With SG4, we obtain for S3 Ta2 Te3 W1 (space group Cm, no. 8) an electronic density of states near the Fermi level (within about 0.4 eV) of 0.307 states/eV per atom.
Calculations on a neutral Bi vacancy defect (Vac_Bi) in Bi2 Cl1 O4 Tm1 (space group P4/mmm, no. 123) (32-atom cell, from the pure elements) with BEEF-vdW (remark: doubtful: it includes the strain energy of another functional's geometry) yield an E_form of 5.81 eV.
Calculations on Hf incorporated on the Zr sublattice (Hf_Zr) (11-fold site) in Sn1 Zr2 (space group P6_3/mmc, no. 194) (1 in 24) with DFT (r2SCAN) yield a substitution energy E_sub of 0.30 eV.
Calculations on Ta5 Ti2 (space group I4/mmm, no. 139) with DFT (PBEsol) yield a B_0 of 171 GPa.
Calculations on neutral Mg on the Sn site (Mg_Sn) (site 1 of 2) in ordered Mg0.5Zn0.5SnO2 (space group Pm, no. 6) (32-atom cell, from the pure elements) with r²SCAN+D3(BJ) yield an E_form of -2.44 eV.
With DFT (PBEsol), we obtain for Au substituting for Ag in LiAgGa2S4 (space group I-4) (1 in 4) a calculated width of the largest electronic gap close to E_F of 1.627 eV and a calculated electronic gap between occupied and empty levels of 1.627 eV.
With DFT (PBEsol), we obtain for ordered KAlSe1.5S0.5 (space group P1, no. 1) a strong-absorption edge at α = 10 × 10⁴ cm⁻¹ of 3.840 eV, an optical reflectivity at a wavelength of 589 nm of 15.71 %, a refractive index at a wavelength of 589 nm of 2.313, a k (589 nm) of 0.000, a refractive index at a wavelength of 193 nm of 2.208 and a k (193 nm) of 1.813.
With hybrid DFT (HSE06), we obtain for a neutral N vacancy defect (Vac_N) (site 3 of 5) in ordered In0.2Ga0.6Al0.2N (space group R3m, no. 160) (40-atom cell) (remark: doubtful) a calculated width of the largest electronic gap close to E_F of 1.384 eV and a total spin moment m_s of the cell of 1 μ_B.